OH adlayer on the Co/Si-terminated CoSi(100) surface (surface cell area 1.17 nm²) was studied in optB88-vdW//rev-vdW-DF2 (remark: not checked against measurements; the surface itself rearranges; at best metastable in rev-vdW-DF2; lies above a mixture of thinner and denser layers in rev-vdW-DF2), where its mean formation energy per adsorbate at 10.2 per nm², against H2O(g) and H2(g) equals -0.67 eV.
Within TASK on r2SCAN+rVV10 geometries, a shorted SrMoO3(001)/BaTiO3(001)/SrMoO3(001) MFM stack (tetragonal P4mm ferroelectric, MoO2 electrode termination) (17 cation layers, BaO-terminated, cubic perovskite SrMoO3 strained to match the film, abrupt interfaces, single domain) (remark: the same calculation in r2SCAN+rVV10 missed its lab check; carriers spilled into the film in r2SCAN+rVV10, so barriers and fields reflect a pinned band edge, not the interface; includes any change in the interface's bonding) is found to have a change in the interfacial barrier E_C − E_F on ferroelectric switching (P away from minus toward the electrode) of 0.64 eV.